Simulation summary

When MnMg3N4 (space group Pmn2_1) is calculated with DFT (r2SCAN), the maximum phonon frequency is 836 cm⁻¹, the mean vibrational frequency is 415 cm⁻¹, the Debye temperature from the mean lattice vibrational frequency is 796 K, the largest gap in the phonon spectrum is 27 cm⁻¹, the vibrational zero-point energy is 77.1 meV atom⁻¹ and the constant-volume specific heat (Cv, 298 K) is 0.773 J g⁻¹ K⁻¹. We ran r2SCAN+rVV10 on xilingolite (Bi2Pb3S6) and found that its maximum phonon frequency is 291 cm⁻¹, its mean vibrational frequency is 131 cm⁻¹, its Debye temperature from the mean lattice vibrational frequency is 252 K, its largest gap in the phonon spectrum is 0 cm⁻¹, its vibrational zero-point energy is 24.4 meV atom⁻¹ and its constant-volume specific heat (Cv, 298 K) is 0.213 J g⁻¹ K⁻¹.